Computed values

Cu3Al3Se4S2 (Cm)
functional: r2SCAN
max. Γ phonon freq. (computed cell): 499.2 cm-1
mixing energy relative to CuAlSe2 and CuAlS2 in the P3m1 structure: 3.082 meV atom⁻¹

tetragonal InGa2P2As (I-4m2, No. 119)
functional: PBEsol
volume: 22.6 Å³/atom

monoclinic Mg2Sc2MoWO8 (C2/m, No. 12)
functional: HISS
remark: not the ground state; doubtful: the cell and its end members may not have kept one structure
mixing energy relative to MgScMoO4 and MgScWO4 in the Imma structure: -207.9 meV atom⁻¹

orthorhombic HfPdSi (Pnma, No. 62)
functional: PET-OMAD-S (machine-learned potential)
remark: without LO-TO splitting
highest optical phonon frequency at Γ: 359 cm-1

GeNb3C3Sn (Pmm2)
functional: rVV10
volume: 17.5 Å³/atom

tetragonal LiLa2AuO2Se2 (P-4m2, No. 115), (001) plane strained biaxially by +2.4%
functional: r2SCAN+D3(BJ)-ATM
strain energy per atom: 8.892 meV atom⁻¹
mean in-plane normal stress in the tension-positive convention: 3.003 GPa

tetragonal Ti3WCN3 (P4/mmm, No. 123)
functional: LDA
D(E) averaged from about 0.2 eV below to about 0.2 eV above EF: 0.444 states/eV per atom

rhombohedral SrAg2Cu (R3m, No. 160)
functional: HSE06
volume: 24.2 Å³/atom